First-principles data

- bare Mo(110), band of the symmetric Mo-N stretch of N bonded to two C and two Mo (mixed with the motion of the slab's own bonds; one mode per cell) at the reacting site before the step NMe2* → NMe* + CH3* (earlier: NMe2 is adsorbed alone), 1.1 nm² cell: rev-vdW-DF2 average bond length for the stretching mode 2.205 Å
- α-cristobalite SiO2(101) with a single-silanol density of 4.9 nm⁻², band of the antisymmetric Hf-Cl stretch of Cl bonded to Hf (one mode per cell) at the reacting site after the step Ta-O-H* + HfCl4 → Ta-O-HfCl3* + HCl (earlier: TaCl5 binds at O-H and loses Cl as HCl, then H2O replaces the grafted group's Cl with OH, releasing HCl (four times)), 1.6 nm² cell: r²SCAN+rVV10 (remark: the product may have lower forms) average bond length for the stretching mode 2.385 Å, k_∥ (Cartesian, interatomic, along the bond) 10.1 eV/Å²
- amorphous InGaZnO4 surface with 6.9 OH groups per nm², band of the Ga-O stretch of OH bonded to Ga (mixed with the bend of OH bonded to two Zn; the lower in wavenumber of 2 such; 2 modes per cell) at the reacting site before the step O-H* + MoO2Cl2 → O-MoO2Cl* + HCl, 1.2 nm² cell: GGA-PBEsol (remark: one small patch, and a learned potential made the glass) average bond length for the stretching mode 1.829 Å
- hydroxylated (-111) face of monoclinic-phase HfO2 with singly coordinated OH at 2.3 nm⁻² and bridging OH at 2.3 nm⁻², band of the Hf-O stretch of OH bonded to Ga and Hf (mixed with the Ga-O stretch of OH bonded to Ga and Hf; one mode per cell) at the reacting site after the step O-H* + GaEt3 → O-GaEt2* + C2H6, 1.3 nm² cell: rev-vdW-DF2 (remark: the product may have lower forms) average bond length for the stretching mode 2.139 Å
- hydroxylated hexagonal La2O3(0001), with 10.0 OH per nm², band of the O-H stretch of hydrogen-bonded OH bonded to two La (one mode per cell) at the reacting site before the step O-H* + MoO2Cl2 → O-MoO2Cl* + HCl, 1.2 nm² cell: r²SCAN+rVV10 (remark: one of several forms of this termination) average bond length for the stretching mode 0.969 Å, k_∥ (Cartesian, interatomic, along the bond) 46.5 eV/Å², H···O hydrogen-bond length 2.12 Å
- OH-functionalized 4H-SiC(0001) with one group per top-layer Si atom, band of the Si-O stretch of OH bonded to Si (the lower in wavenumber of 2 such; 11 modes per cell), 1.0 nm² cell: GGA-PBEsol (remark: an idealized termination) average bond length for the stretching mode 1.665 Å
- amorphous Si3N4 with 4.3 NH2/nm² and 4.3 NH/nm², band of the N-H stretch of NH bonded to two Si (one mode per cell) at the reacting site before the step N-H* + SiMe3(NMe2) → N-SiMe3* + HNMe2, 1.2 nm² cell: rev-vdW-DF2 (remark: one small patch, and a learned potential made the glass) average bond length for the stretching mode 1.020 Å
- adsorbate-free Si(001)-(2x1), band of the Si-H stretch of SiH bonded to three Si (one mode per cell) at the reacting site after the step GeH3CH3(g) → GeH2CH3* + H* (at the two atoms of one dimer (bare Si and bare Si)), 2.4 nm² cell: r²SCAN+rVV10 (remark: the product may have lower forms) average bond length for the stretching mode 1.493 Å, k_∥ (Cartesian, interatomic, along the bond) 16.1 eV/Å²
- Ir(111) (clean), band of the Ir-H stretch of IrH bonded to 9 Ir and Si (one mode per cell) at the reacting site before the step SiH2Cl* → SiH2* + Cl* (earlier: SiH2Cl2 dissociates at its bond to Cl), 1.0 nm² cell: rev-vdW-DF2 (remark: one H had left the Si atom beforehand, which the equation doesn't show) average bond length for the stretching mode 1.612 Å
- clean Si0.25Ge0.75(001) (2 × 1), band of the symmetric B-H stretch of BH2 bonded to Si (one mode per cell) at the reacting site after the step BH3(g) → BH2* + H* (at the two atoms of one dimer (bare Si and bare Si)), 2.5 nm² cell: r²SCAN+rVV10 (remark: the product may have lower forms) average bond length for the stretching mode 1.194 Å, k_∥ (Cartesian, interatomic, along the bond) 22.1 eV/Å²
- H-capped In0.5Ga0.5P(001)-(2×2), band of the antisymmetric C-H stretch of CH3 bonded to Zn (2 modes per cell) at the reacting site after the step Zn(CH3)2(g) + H* → ZnCH3* + CH4(g) (at a surface P atom; with one H on each dimer), 1.3 nm² cell: rev-vdW-DF2 (remark: the product may have lower forms) average bond length for the stretching mode 1.100 Å
- Ag(111) (clean), band of the symmetric Si-C stretch of CH3 bonded to Si (one mode per cell) at the reacting site after the step SiMe3(NMe2) → SiMe3* + NMe2*, 1.2 nm² cell: r²SCAN+rVV10 (remark: the product may have lower forms) average bond length for the stretching mode 1.891 Å, k_∥ (Cartesian, interatomic, along the bond) 12.8 eV/Å²
- GaN(10-10), clean surface, band of the antisymmetric C-H stretch of CH3 bonded to N (4 modes per cell) at the reacting site after the step SiMe3(NMe2) → SiMe3* + NMe2*, 1.0 nm² cell: rev-vdW-DF2 (remark: the product may have lower forms) average bond length for the stretching mode 1.110 Å
- amorphous Al2O3 with 7.2 OH per nm², band of the O-H stretch of OH bonded to Al and Hf (one mode per cell) at the reacting site after the step O-H* + HfCl4 → O-HfCl3* + HCl, 1.1 nm² cell: rev-vdW-DF2 (remark: one small patch, and a learned potential made the glass; other bonds also changed, which the equation doesn't show; the product may have lower forms) average bond length for the stretching mode 0.971 Å
- W(110) (clean), band of the C-C stretch of CH3 bonded to C (mixed with the wag of CH2 bonded to C and Ru; rock of CH2 bonded to C and Ru; the higher in wavenumber of 2 such; one mode per cell) at the reacting site after the step Ru(dmbd)(CO)3 → Ru(dmbd)(CO)2* + CO* (dmbd = 2,3-dimethylbutadiene), 1.1 nm² cell: rev-vdW-DF2 (remark: the product may have lower forms) average bond length for the stretching mode 1.503 Å
- Ge(100)-(2×1) with coadsorbed OH and H (one pair per dimer, all OH along one edge of the dimer row), band of the C-C stretch of CH3 bonded to C (mixed with the rock of CH3 bonded to C; the 3rd highest in wavenumber of 3 such; one mode per cell) at the reacting site after the step O-H* + Hf(NEtMe)4 → O-Hf(NEtMe)3* + HNEtMe, 1.3 nm² cell: GGA-PBEsol (remark: the product may have lower forms) average bond length for the stretching mode 1.517 Å